SCAN+rVV10 run on Cs₂BaCd₂Te₄ [C2/m] (remark: doubtful) finished: harmonic average of the effective mass of holes over crystal directions = 0.776 mₑ
HSE06 run on bismuth oxytelluride (Bi₂O₂Te) [I4/mmm], Bi-site Pb (Pb_{Bi}), 1/10 substitution finished: computed width of the largest electronic gap close to EF = 0.388 eV, computed energy gap between occupied and unoccupied states = 0.000 eV
HSE06 run on NaSrLaF6 [P3] finished: computed width of the largest electronic gap close to EF = 9.370 eV, computed energy gap between occupied and unoccupied states = 9.370 eV
mBEEF run on purple gold (AuAl₂), (311)-oriented film, approximately 13 Å thick, with Ga on the outermost Al sites finished: E_vac − EF = 4.85 eV